Q: What does r2SCAN meta-GGA give for Cd3Si13P12Cl10 (space group P31m)?
A: The calculated density is 2.50 g/cm3, the formation energy ΔE_cp relative to the most competing phases is 27 meV/atom and the E_coh per atom is 3.70 eV per atom.